Simulation summary

Within transition-state theory on r2SCAN-D4//PBE0-D3(BJ), the gas-phase reaction ZrI4 + H2S → ZrI3(SH) + HI (remark: not checked against measurements; the barrier from the reactants' complex may be much higher) is found to have a log10 of the effective first-order rate constant in s⁻¹ for 100 Pa of coreactant at 200 °C of -2.7, a log10 of the effective first-order rate constant in s⁻¹ for 100 Pa of coreactant at 300 °C of -1.6 and a log10 of the effective first-order rate constant in s⁻¹ for 100 Pa of coreactant at 400 °C of -0.8.
Within transition-state theory on PBE0-D3(BJ), the gas-phase reaction MoO2Br2 + NH3 → MoO2Br(NH2) + HBr (remark: not checked against measurements; the barrier from the reactants' complex may be much higher) is found to have a log10 of the effective first-order rate constant in s⁻¹ for 100 Pa of coreactant at 200 °C of -4.5, a log10 of the effective first-order rate constant in s⁻¹ for 100 Pa of coreactant at 300 °C of -3.2 and a log10 of the effective first-order rate constant in s⁻¹ for 100 Pa of coreactant at 400 °C of -2.3.